First-principles data

We ran r²SCAN on interfacial S occupying an Ge-or-Si site in the Ti₅Si₃(0001)/Si₀.₅Ge₀.₅(111) contact (areal density 1.88 × 10¹⁴ cm⁻²) (remark: another sort of site lies lower; the contact is strongly strained; a lone dopant may differ; an idealized interface; this method failed its lab check) and found that its energy of an interstitial in bulk Ti₅Si₃ relative to the main interface site is -1.69 eV and its E_rel (Si site, Ti₅Si₃ interior, main interface site = 0) is 1.55 eV.
We ran HSE06 on Sb_N substitutional defect at the interface between Pt(001) and GaN(0001) (areal density 1.42 × 10¹⁴ cm⁻²) (remark: a nearly equal site gives another shift; a lone dopant may differ; an idealized interface; the same calculation in r2SCAN failed its lab check on Si and Ge) and found that its E_rel (N site, GaN interior, main interface site = 0) is 5.08 eV, its relative energy for N-site substitution in the fourth GaN atomic layer (main interface site = 0) is 4.68 eV and its ΔE(X_N, interface) vs. main interface site is 0.00 eV.
When Cl_i at the Al₀.₅Ga₀.₅As/GaAs(001) heterointerface (areal density 1.56 × 10¹⁴ cm⁻²) is calculated with HSE06, the energy of an interstitial in bulk GaAs relative to the main interface site is 0.27 eV, the interstitial site energy at the interface, referenced to the main interface site is 0.00 eV and the energy of an interstitial in bulk Al₀.₅Ga₀.₅As relative to the main interface site is 0.03 eV.
When H interstitial at the A-type NiSi₂(111)/Si(111) interface (areal density 1.95 × 10¹⁴ cm⁻²) is calculated with HSE06 (remark: another sort of site lies lower; an idealized interface; the same calculation in r2SCAN failed its lab check), the ΔE (interstitial in Si bulk minus main interface site) is 1.48 eV, the interstitial site energy at the interface, referenced to the main interface site is 0.00 eV and the energy of an interstitial in bulk NiSi₂ relative to the main interface site is 1.51 eV.